Calculated properties

* AgZr/a-Al2O3 interface: DFT (r2SCAN) (remark: a learned potential made the glass) Φ_m,vac (separated metal slab) 3.666 eV, unrelaxed work of adhesion 1.732 J/m²
* CrHf/a-Al2O3 interface: DFT (r2SCAN) (remark: a learned potential made the glass) Φ_m,vac (separated metal slab) 3.441 eV, unrelaxed work of adhesion 3.560 J/m²